Q: What does r2SCAN+rVV10 give for the hexagonal ZrB2(0001)/monoclinic ZrO2(110) interface, fit 2?
A: The minimum atom–atom distance between film and substrate is 2.14 angstrom and the dipole potential step across the interface is 2.36 eV.

Q: What does r2SCAN+rVV10 give for the hexagonal WN(0001)/orthorhombic BiF3(100) interface?
A: The minimum atom–atom distance between film and substrate is 1.91 angstrom and the dipole potential step across the interface is 0.0876 eV.

Task: estimate the r2SCAN+rVV10 result for the cubic ZrB12(110)/orthorhombic MgSiN2(010) interface.
Answer: minimum atom–atom distance between film and substrate 1.45 angstrom and dipole potential step across the interface 1.95 eV

Task: estimate the r2SCAN+rVV10 result for the cubic TaN(100)/tetragonal HfO2(001) interface.
Answer: minimum atom–atom distance between film and substrate 2.07 angstrom and dipole potential step across the interface -1.10 eV

Q: What does r2SCAN+rVV10 give for the orthorhombic Pd3B(010)/orthorhombic AlGaN2(010) [wurtzite (10-10)] interface, fit 4?
A: The minimum atom–atom distance between film and substrate is 2.08 angstrom and the dipole potential step across the interface is -0.451 eV.

Task: estimate the r2SCAN+rVV10 result for the tetragonal Zr3Te(110)/cubic BeS(110) interface.
Answer: minimum atom–atom distance between film and substrate 2.42 angstrom and dipole potential step across the interface -0.397 eV

Task: estimate the r2SCAN+rVV10 result for P4/nmm BiOCl(001) on Fd-3m C(100).
Answer: minimum atom–atom distance between film and substrate 2.91 angstrom

Q: What does r2SCAN+rVV10 give for the B27-TiB(101)/cubic Li3Sb(111) interface?
A: The minimum atom–atom distance between film and substrate is 2.18 angstrom and the dipole potential step across the interface is 0.748 eV.

Q: What does r2SCAN+rVV10 give for Fm-3m NiSi2(111) on Fm-3m NaH(100)?
A: The minimum atom–atom distance between film and substrate is 1.62 angstrom and the dipole potential step across the interface is 3.27 eV.

Q: What does r2SCAN+rVV10 give for the hexagonal LaCu2(10-11)/hexagonal AlN(10-10) interface?
A: The minimum atom–atom distance between film and substrate is 1.96 angstrom and the dipole potential step across the interface is -0.751 eV.

Q: What does r2SCAN+rVV10 give for the orthorhombic V2B3(010)/tetragonal GeO2(110) interface?
A: The minimum atom–atom distance between film and substrate is 2.11 angstrom and the dipole potential step across the interface is -1.97 eV.

Task: estimate the r2SCAN+rVV10 result for the monoclinic HfTe3(001)/trigonal BaMg2P2(0001) interface.
Answer: minimum atom–atom distance between film and substrate 2.95 angstrom and dipole potential step across the interface 0.565 eV

Task: estimate the r2SCAN+rVV10 result for P63/mmc BN(0001) on Fd-3m Si(111), fit 2.
Answer: minimum atom–atom distance between film and substrate 2.97 angstrom

Q: What does r2SCAN+rVV10 give for the tetragonal Ti5Te4(100)/cubic BaSnO3(110) interface?
A: The minimum atom–atom distance between film and substrate is 1.70 angstrom and the dipole potential step across the interface is -1.02 eV.

Task: estimate the r2SCAN+rVV10 result for the orthorhombic Co2Si(100)/cubic CaS(100) interface.
Answer: minimum atom–atom distance between film and substrate 2.19 angstrom and dipole potential step across the interface 0.849 eV

Task: estimate the r2SCAN+rVV10 result for the hexagonal Ru(10-11)/hexagonal ZnO(10-10) interface.
Answer: minimum atom–atom distance between film and substrate 2.19 angstrom and dipole potential step across the interface 0.400 eV

Q: What does r2SCAN+rVV10 give for the hexagonal PtSn(10-10)/hexagonal AlN(11-20) interface?
A: The minimum atom–atom distance between film and substrate is 2.14 angstrom and the dipole potential step across the interface is 0.398 eV.

Q: What does r2SCAN+rVV10 give for the cubic ZrN(100)/cubic BaSe(100) interface?
A: The minimum atom–atom distance between film and substrate is 3.03 angstrom and the dipole potential step across the interface is 0.0574 eV.

Q: What does r2SCAN+rVV10 give for the orthorhombic TaNi3(100)/cubic AlSb(111)B interface, fit 3?
A: The minimum atom–atom distance between film and substrate is 2.32 angstrom and the dipole potential step across the interface is -0.0734 eV.

Q: What does r2SCAN+rVV10 give for the body-centered tetragonal In(001)/trirutile MgSb2O6(100) interface?
A: The minimum atom–atom distance between film and substrate is 2.19 angstrom and the dipole potential step across the interface is -2.25 eV.

Q: What does r2SCAN+rVV10 give for the cubic ScSb(100)/cubic SrS(100) interface?
A: The minimum atom–atom distance between film and substrate is 2.81 angstrom and the dipole potential step across the interface is 1.99 eV.

Q: What does r2SCAN+rVV10 give for Pm-3m NiAl(110) on Fm-3m CaO(100)?
A: The minimum atom–atom distance between film and substrate is 1.88 angstrom and the dipole potential step across the interface is 2.57 eV.

Task: estimate the r2SCAN+rVV10 result for the cubic PtAl(100)/cubic CaO(100) interface.
Answer: minimum atom–atom distance between film and substrate 1.93 angstrom and dipole potential step across the interface 2.99 eV

Task: estimate the r2SCAN+rVV10 result for the L21 Co2FeAl(100)/cubic ZnAl2O4(100) interface, fit 2.
Answer: minimum atom–atom distance between film and substrate 1.89 angstrom and dipole potential step across the interface -2.30 eV

Q: What does r2SCAN+rVV10 give for the bcc Cs(111)/rhombohedral B(10-11) interface?
A: The minimum atom–atom distance between film and substrate is 3.12 angstrom.

Q: What does r2SCAN+rVV10 give for the hexagonal Zr(0001)/hexagonal Si3N4(10-10) interface?
A: The minimum atom–atom distance between film and substrate is 2.11 angstrom and the dipole potential step across the interface is -0.545 eV.

Q: What does r2SCAN+rVV10 give for Fm-3m CaO(100) on P-43m Cu3TaSe4(100)?
A: The minimum atom–atom distance between film and substrate is 1.85 angstrom.

Q: What does r2SCAN+rVV10 give for the cubic AuZn(110)/monoclinic HfSe3(001) interface?
A: The minimum atom–atom distance between film and substrate is 2.55 angstrom and the dipole potential step across the interface is -0.0865 eV.

Task: estimate the r2SCAN+rVV10 result for the α2-Ti3Al(0001)/zinc-blende BeTe(110) interface.
Answer: minimum atom–atom distance between film and substrate 2.40 angstrom and dipole potential step across the interface 0.228 eV

Q: What does r2SCAN+rVV10 give for the orthorhombic YGe3(010)/cubic BN(100) interface?
A: The minimum atom–atom distance between film and substrate is 2.15 angstrom and the dipole potential step across the interface is -3.87 eV.

Q: What does r2SCAN+rVV10 give for the tetragonal MnGa(110)/tetragonal BiOF(001) interface?
A: The minimum atom–atom distance between film and substrate is 2.10 angstrom and the dipole potential step across the interface is 0.993 eV.

Task: estimate the r2SCAN+rVV10 result for the cubic TiC(100)/tetragonal Cu2ZnSiTe4(001) interface.
Answer: minimum atom–atom distance between film and substrate 1.94 angstrom and dipole potential step across the interface 0.0783 eV